DFT results

beryllium [P6$_3$/mmc, #194] by DFT (PBE) -> bulk resistivity × MFP, c direction 25.64 10⁻¹⁶ Ω m²
Ge$_2$SiC [P3m1, #156], (0001) in-plane biaxial strain of +3%, no out-of-plane cell relaxation by DFT-LDA -> strain energy per atom 18.77 meV per atom, direction-averaged in-plane stress σ$_{ip}$ (positive for tension) 6.365 GPa
Nb$_3$Ti$_2$N$_5$ [I4/mmm, #139] by LAK -> DOS within ~0.2 eV of E$_F$ 0.426 states/eV per atom
Ba$_3$Ti$_2$SnO$_9$ [P4/mmm, #123], at 4 GPa by DFT (PBE) -> average volume per atom 13.2 Å³ per atom
PbSnO$_2$ [Cmc2$_1$, #36], at 1.5 GPa by rVV10 -> largest O–ligand distance in the first coordination shell 2.523 Å, relative volume change -3.915 %
cubic Laves phase LuAl2 [Fd-3m], +1.5% biaxial strain in the (001) plane by PW91 -> DOS within ~0.2 eV of E$_F$ 0.591 states/eV per atom
LiSrLaNb$_3$O$_9$ [P3m1, #156], keeping the LiSrLaTi$_3$O$_9$ lattice by DFT (PBEsol) -> DOS within ~0.4 eV of E$_F$ 0.223 states/eV per atom
tantalum monoarsenide [P6$_3$/mmc, #194] by SevenNet-l3i5 (machine-learned potential) -> incompressibility 173 GPa
Ti2PN [P4/mmm] by MACE-MPA-0 (machine-learned potential) -> average volume per atom 12.4 Å³ per atom
MgVB3O7 [Cmme] by PBE+U -> magnetization M 0.00 Bohr magnetons per atom
YZnPO [R-3m, #166] by DFT (PBEsol) -> average volume per atom 16.0 Å³ per atom
ThGa2 [P6/mmm], +0.75% biaxial strain in the (0001) plane by PET-OMat-S (machine-learned potential) (remark: without LO-TO splitting) -> maximum zone-center phonon frequency (no LO-TO splitting) 246 cm-1
cubic perovskite SrTaO3 [Pm-3m] by BLYP -> calculated band-gap energy 0.00 eV
GeSiO4 [P21] by HSE06@PBE -> calculated band-gap energy 6.10 eV
TiPtS4 [P3m1] by MACE-MPA-0+D3(BJ) (machine-learned potential) -> lowest optical phonon frequency at Γ (imaginary shown as negative) 30.11 cm-1
V2Al [P42/mnm], -3.6% biaxial strain in the (001) plane, other dimensions held by DFT (PBE) -> DOS within ~0.4 eV of E$_F$ 0.915 states/eV per atom, strain energy per atom 46.27 meV per atom, direction-averaged in-plane stress σ$_{ip}$ (positive for tension) -16.02 GPa